First-principles data

BeHgSe2 (Pna21), Li on the Be site (Li_Be), growth conditions most conducive to defect formation
functional: r²SCAN with HSE06 band edges
remark: further charges may be stable
defect formation energy of the +1 charge state for EF at the valence band edge: 0.82 eV
defect formation energy of the 0 charge state for EF at the valence band edge: 0.78 eV
defect formation energy of the -1 charge state for EF at the valence band edge: 1.11 eV

In2ZnAg2S5 (Cm), Al on the Zn site (Al_Zn), growth conditions most conducive to defect formation
functional: r²SCAN with HSE06 band edges
defect formation energy of the +1 charge state for EF at the valence band edge: -0.46 eV
defect formation energy of the 0 charge state for EF at the valence band edge: 0.76 eV